Simulation summary

SnGeO4 [I41md] by PET-OMAD-S+D3(BJ) (machine-learned potential) -> energy of mixing from GeO2 and SnO2 in the P42/mnm structure 43.54 meV/atom